Calculated properties

Compound & System & Method & Remark & ¹¹⁵In NQCC (C_Q) [MHz] \\
\hline
InGaZnO4 quenched into the amorphous state at 270 K ps⁻¹ & In atom (bonded to 6 O; 2.73 Å from the defect) at interstitial H (charge -1; as a hydroxyl; nearest metals In at 2.6 Å, In at 2.7 Å, Ga at 2.8 Å, In at 2.8 Å and In at 3.0 Å) & LAK on r²SCAN geometries & such values missed their lab check, which had only other elements; a learned potential made the glass; metals trap two of the electrons, and in HSE06 such forms are almost never as stable as charge +1; includes a lasting rearrangement of the glass & -393 \\